Calculated properties

| formula | symmetry | system | theory | remark | result |
|---|---|---|---|---|---|
| nickel monoaluminide | Pm-3m, No. 221 | point defect Pd<sub>Ni</sub> | RPBE | not checked against measurements | formation energy above that of the most favorable Pd site, at the Ni-rich extreme where the formation energy of a native defect falls to zero 0.07 eV; formation energy above that of the most favorable Pd site, at the Al-rich extreme where the formation energy of a native defect falls to zero 0.00 eV; E<sub>f</sub> − E<sub>f</sub>,min for Pd sites at mid-range chemical potentials 0.00 eV |
| nickel monosilicide | Pnma, No. 62 | point defect Pd<sub>Si</sub> | r²SCAN | not checked against measurements | formation energy above that of the most favorable Pd site, at the Ni-rich extreme where the formation energy of a native defect falls to zero 0.00 eV; formation energy above that of the most favorable Pd site, at the Si-rich extreme where the formation energy of a native defect falls to zero 3.86 eV; E<sub>f</sub> − E<sub>f</sub>,min for Pd sites at mid-range chemical potentials 1.76 eV |
| scandium trialuminide | Pm-3m, No. 221 | point defect Pd<sub>Sc</sub> | RPBE | not checked against measurements | formation energy above that of the most favorable Pd site, at the Al-rich extreme where the formation energy of a native defect falls to zero 0.00 eV; formation energy above that of the most favorable Pd site, at the Sc-rich extreme where the formation energy of a native defect falls to zero 2.96 eV; E<sub>f</sub> − E<sub>f</sub>,min for Pd sites at mid-range chemical potentials 1.48 eV |
| moly disilicide | I4/mmm, No. 139 | point defect Pd<sub>Mo</sub> | r²SCAN | not checked against measurements | formation energy above that of the most favorable Pd site, at the Mo-rich extreme where the formation energy of a native defect falls to zero 3.67 eV; formation energy above that of the most favorable Pd site, at the Si-rich extreme where the formation energy of a native defect falls to zero 0.00 eV; E<sub>f</sub> − E<sub>f</sub>,min for Pd sites at mid-range chemical potentials 0.00 eV |
| CoSi2 | Fm-3m | interstitial Pd | GGA-PBEsol | not checked against measurements | formation energy above that of the most favorable Pd site, at the Co-rich extreme where the formation energy of a native defect falls to zero 0.51 eV; formation energy above that of the most favorable Pd site, at the Si-rich extreme where the formation energy of a native defect falls to zero 1.36 eV; E<sub>f</sub> − E<sub>f</sub>,min for Pd sites at mid-range chemical potentials 0.93 eV |